DFT results

compound  system  theory  remark  reaction free energy at 25 °C [kJ mol⁻¹]
reaction HF + SiH2(OH)2 → SiHF(OH)2 + H2 in aqueous solution  undissociated molecules at 1 mol/L in pure water, no explicit solvent  r²SCAN-D4/SMD//B3LYP-D4  checked against only a few measurements; the continuum hydrates HF too weakly  -134.5
reaction in water with reactants CH3COOH and Si(OH)3(OSiF3) and products SiF3(OC(O)(CH3)) and Si(OH)4  undissociated molecules at 1 mol/L in pure water, no explicit solvent  LC-ωPBE-D3(BJ)/SMD//B3LYP-D4  checked against only a few measurements  42.9